Formula & Symmetry & Theory & abs. cross section per particle volume (small sphere in water, 400–700 nm) [μm²/μm³] & abs. cross section per particle volume (small sphere in water, 700–1350 nm) [μm²/μm³] \\
\hline
cubic V$_6$RuGa & Pm-3 & r²SCAN & 11 & 2.8 \\
hexagonal LaAuIn & P-62m & r²SCAN & 17 & 4.3 \\
monoclinic La$_2$Ga$_2$Ge & C2/m & r²SCAN & 15 & 5.9 \\
monoclinic CaRuSi$_2$ & P2$_1$/m & r²SCAN & 15 & 8.9 \\